Simulation summary

With r2SCAN+rVV10, we obtain for a neutral S atom on Si's site in clean Si(001)-2×1, calculated in a cell of four dimers (1.18 nm² cell) (remark: this method missed its lab check; includes a rearrangement of the surface) an E_seg(9→4), inter-row site, negative = favourable of -0.30 eV and a segregation energy to the 4th atomic layer from the 9th, under a dimer row (negative = energetically favored) of -1.88 eV.